Co₂Ni₂SiGe (space group No. 6), uniaxial [001] strain of +0.75% / PET-OMat-S (machine-learned potential) / volume 11.3 Å³/atom
1T-hafnium disulfide (space group No. 164) / DFT-LDA / volume 20.5 Å³/atom